Calculated properties

Q: What does SCAN+rVV10 give for a neutral silver vacancy in AgFeI4 (I-4) (cell size N_atoms = 30) (remark: not the ground state)?
A: The calculated widest gap near the Fermi level is 0.561 eV and the calculated gap between filled and empty levels is 0.000 eV.